Computed values

formula, case, functional, remark, d_min(Ga–O) [Å], maximum bond distance r_max(Ga–O) [Å], Ga–N bond length to the adsorbate [Å]
am-InGaZnO₄ with a surface OH concentration of 6.9 per nm², "surface Ga atom (bonded to 3 O, and to N of the adsorbate; 1.4 Å below the adsorbate-free surface's top heavy atom) beside the adsorbed product of the step O-H* + O-Hf(NEtMe)3* → (O)2Hf(NEtMe)2* + HNEtMe (earlier: Hf(NEtMe)4 binds at O-H and loses NEtMe as HNEtMe), surface coverage 0.86 nm⁻²", r2SCAN+rVV10, "one small patch, and a learned potential made the glass; the surface is metastable, as it has a lower form; the product may have lower forms", 1.79, 1.98, 1.92